{"compound": "MgZn2O3", "space_group": "#119", "system": "Al replacing Mg (Al_Mg), under -2.4% of biaxial strain in the (001) plane, 1 in 5", "method": "PBEsol", "substitution energy E_sub [eV]": -0.45}
{"compound": "CaN2", "space_group": "I4/mmm", "system": "(100) surface, 3.6 Å film", "method": "PBE", "mean nearest-neighbor separation [Å]": 1.625, "slab thickness between the outermost nuclei [Å]": 1.897, "shortest interatomic contact [Å]": 1.243}
{"compound": "InAl2N3", "space_group": "#36", "system": "C replacing N (C_N) (3-fold site), 16.7% C", "method": "PBE", "net spin magnetic moment per cell [μB]": 1, "largest atomic spin magnetic moment [μB]": 0.347}
{"compound": "MgY2", "space_group": "#155", "system": "neutral Mg-on-Y antisite defect (Mg_Y) (next to 6 Mg and 6 Y), 24-atom cell", "method": "r2SCAN+rVV10", "N(E) within ~0.4 eV of E_F [states/eV per atom]": 1.234}